First-principles data

We ran PBEsol ΔSCF on r2SCAN+rVV10 geometries on a C atom (in a molecule with no bond to the surface; bonded to 3 H and C; C-C 1.50 Å; one of 2 alike) of intact adsorbed (2,4-dimethylpentadienyl)(ethylcyclopentadienyl)ruthenium on SiO2 (amorphous, 4.1 surface OH per nm²) (coverage 0.69 × 10¹⁴ cm⁻²) (remark: its lab check passed, but had no case like this; one small patch, and a learned potential made the glass; the surface is metastable, as it has a lower form) and found that its C 1s XPS peak position on a binding-energy scale zeroed at the adsorbate-free surface's vacuum level and calibrated with one measured line is 290.31 eV. We ran HSE06 on Hf-substituted wurtzite GaN (cation-site fraction 18.8%) with compensating cation vacancies (cation-site fraction 6.25%) (fully relaxed, single Ga36Hf9N48 SQS) (remark: not checked against measurements; functionals disagree widely) and found that its squared thickness-mode coupling factor k_t² is 3.3 %. We ran PBEsol ΔSCF on r2SCAN+rVV10 geometries on an N atom (in C2H6NSi; bonded to 2 C and Si) of reacted SiH3(NMe2) (split into C2H7NSi (on Ru) and 2 × H (on Ru)) on Ru(0001), with a quarter layer of O in hcp hollows (2×2) (coverage 0.99 per nm²) (remark: not checked against measurements; other products may be lower) and found that its core-level N 1s binding-energy shift (relative to N bonded to 2 C and Si in gaseous SiH3(NMe2), after adding the adsorbate-free surface's work function) is -0.45 eV. When the recoil ejection of H from the surface of Si(111), with one OH on each top Si atom (one trajectory with 5.394 eV imparted along the outward normal to H lying 0.01 Å below the uppermost atom and held to the surface by 1 H-O bond, 1.15 nm² surface cell at 0 K) is calculated with r2SCAN molecular dynamics, the peak pull-back force F_max(H) is 5.48 eV/Å, the vertical distance risen by H at the point of strongest force is 0.70 Å, the polar emission angle as the H comes clear of the surface is 57 deg, the kinetic energy of H parallel to the surface at the moment of escape is 0.51 eV, the kinetic energy of the substrate when H clears the surface is 0.29 eV and the largest displacement of any substrate atom when the hydrogen atom breaks free of the surface is 0.21 Å. We ran harmonic transition-state theory on r2SCAN+rVV10//rev-vdW-DF2 on the step in which adsorbed CH3N(CH2)CH2 and adsorbed O react to give adsorbed CH3N(CH)CH2 and adsorbed OH on Mo(110) (remark: the same calculation in rev-vdW-DF2 missed its lab check on barriers) and found that its log10 of the site-normalized forward rate constant in s⁻¹ at unit coverages, 200 °C is -0.8, its log10 of the site-normalized forward rate constant in s⁻¹ at unit coverages, 300 °C is 1.6, its log10 of the site-normalized forward rate constant in s⁻¹ at unit coverages, 400 °C is 3.3 and its log10 of the site-normalized backward rate constant in s⁻¹ at unit coverages, 300 °C is 7.9. We ran r2SCAN ΔSCF on r2SCAN+rVV10 geometries on a C atom (bonded to 3 H and C) of intact adsorbed EtOH on amorphous InGaZnO4 with 6.9 OH per nm² (coverage 0.86 per nm²) (remark: not checked against measurements; one small patch, and a learned potential made the glass; the surface is metastable, as it has a lower form) and found that its core-level C 1s binding-energy shift (relative to C bonded to 3 H and C in gaseous EtOH) is -0.85 eV, its initial-state part of the C 1s shift (relative to C bonded to 3 H and C in gaseous EtOH) is 0.45 eV and its final-state (screening) part of the C 1s shift (relative to C bonded to 3 H and C in gaseous EtOH) is -1.30 eV. When the Si_Hf–C_O pair in m-hafnium dioxide (net charge +2, at the O lattice position having 3 Hf atoms 2.04 to 2.14 Å away) is calculated with r2SCAN, the atoms-in-molecules (AIM) charge of one oxygen atom 1.9 Å from the defect's center is -1.19 e, the atoms-in-molecules (AIM) charge of one oxygen atom 2.0 Å from the defect's center is -1.24 e, the atoms-in-molecules (AIM) charge of one oxygen atom 2.3 Å from the defect's center is -1.47 e, the atoms-in-molecules (AIM) charge of one oxygen atom 2.4 Å from the defect's center is -1.48 e, the atoms-in-molecules (AIM) charge of one hafnium atom 2.7 Å from the defect's center is 2.55 e and the atoms-in-molecules (AIM) charge of one oxygen atom 2.7 Å from the defect's center is -1.48 e. When the reaction Si-H + HCl → Si-Cl + H2 of one molecule with one Si-H bond in a-SiC:H with 42 at.% H (modeled as Si40C44H60) (at one 1.48 Å bond picked as typical, with the attacked Si bonded to H at 1.48, C at 1.85, C at 1.87 and C at 1.89 Å, and the leaving H to 1 Si, at the transition state) is calculated with r2SCAN+rVV10 (remark: the glass is a bond-switching model), the partial-Hessian imaginary frequency (remaining host atoms fixed) is 358 1/cm, the separation between the Si under attack and the departing H is 1.75 Å, the Si–Cl distance (attacked atom to the molecule's Cl) is 2.90 Å, the distance d(Cl–H) between the molecule's Cl and the H being transferred is 1.82 Å and the internuclear distance r between the leaving and transferred H atoms is 0.82 Å. When the band of the rock of NH2 bonded to Ga (mixed with the wag of NH2 bonded to Ga; 6 modes per cell) on (10-10) surface of GaN with one NH2 group bonded to each outermost gallium and one hydrogen atom to each outermost nitrogen (in-plane cell area of 1.0 nm²) is calculated with PBEsol (remark: not checked against measurements; rough, from few k-points), the total in-plane IR intensity per cell (both components added) is 460 km/mol. We ran r2SCAN+rVV10 on Ru_4 on clean α-Al2O3(0001) (adsorption only, no surface reaction) (remark: this method missed its lab check; the flat form isn't level) and found that its energy of the heaped or upright form less the flat-lying form is 0.62 eV. We ran HSE06 + Boltzmann transport with a constant mean free path on PtHg2 intermetallic (P4/mmm, #123) (r2SCAN-optimized geometry) (remark: the same calculation in r2SCAN missed its lab check; the lattice has imaginary phonons at 295 K in one or more functionals; the mean Hall coefficient's sign depends on the scattering that is assumed) and found that its ordinary RH (B ∥ a, B → 0, 295 K) is 0.648 ×10⁻¹⁰ m³/C, its normal Hall coefficient at 295 K in a weak magnetic field parallel to c (negative for n-type conduction) is 0.598 ×10⁻¹⁰ m³/C and its directional mean of the ordinary Hall coefficient for ωcτ ≪ 1 at 295 K (RH < 0 for electrons) is 0.631 ×10⁻¹⁰ m³/C. When a Zn atom (neighbours O at 1.89, 1.93, 1.95 and 2.08 Å; nearest metal Zn at 3.10 Å; 2.47 Å from the defect) at interstitial H (charge +1; as a hydroxyl; nearest metals Zn at 2.5 Å, Zn at 2.6 Å, Ga at 2.7 Å, In at 2.7 Å and In at 2.9 Å) in a-In–Ga–Zn–O with cation ratio In:Ga:Zn = 2:2:1 is calculated with HSE06 ΔSCF on r2SCAN geometries (remark: not checked against measurements; a learned potential made the glass; without the cell's charged background, about 0.2 eV higher per unit of positive charge), the Zn 2p binding energy relative to the average for zinc in the defect-free film is -0.29 eV.